| formula | system | method | remark | result |
|---|---|---|---|---|
| amorphous InGaZnO4 | O atom (bonded to 2 In and 1 Ga; to 2 In, 1 Ga and 1 Zn without the defect; 2.77 Å from the defect) at interstitial H (charge +1; as a hydroxyl; nearest metals Ga at 2.5 Å, In at 2.6 Å, In at 2.7 Å, In at 2.9 Å and Ga at 2.9 Å) | r2SCAN | such values missed their lab check; a learned potential made the glass; includes a lasting rearrangement of the glass | quadrupole coupling C_Q of ¹⁷O 4.42 MHz; field-gradient asymmetry η 0.22 |
| amorphous phase of In-Ga-Zn-O with 3:1:2 cation stoichiometry | O atom (bonded to 2 In and 1 Zn; 3.30 Å from the defect) at an O vacancy holding one H (charge -1; as H on metal; the missing O was bonded to 1 In, 1 Ga and 2 Zn; nearest metals Zn at 1.9 Å, Ga at 1.9 Å, Zn at 2.4 Å, In at 3.2 Å and Ga at 3.4 Å) | LAK on r²SCAN geometries | such values missed their lab check; a learned potential made the glass; it may ionize in a larger cell; metals trap two of the electrons, and in HSE06 such forms are almost never as stable as charge +1 | quadrupole coupling C_Q of ¹⁷O 4.44 MHz |
| amorphous phase of In-Ga-Zn-O with 5:1:6 cation stoichiometry | O atom (bonded to 1 In and 3 Zn at 1.93 to 2.08 Å), defect-free, quenched sample 4 | r2SCAN | such values missed their lab check; a learned potential made the glass | quadrupole coupling C_Q of ¹⁷O -2.66 MHz; field-gradient asymmetry η 0.88 |
| amorphous phase of In-Ga-Zn-O with 1:2:1 cation stoichiometry | O atom (bonded to 1 In and 2 Ga; 3.56 Å from the defect) at an O vacancy (charge 0; the missing O was bonded to 1 In and 2 Ga; nearest metals In at 1.6 Å, Ga at 1.7 Å, Ga at 2.9 Å, In at 3.1 Å and Zn at 3.4 Å) | LAK on r²SCAN geometries | such values missed their lab check; a learned potential made the glass; includes a lasting rearrangement of the glass | quadrupole coupling C_Q of ¹⁷O 4.75 MHz |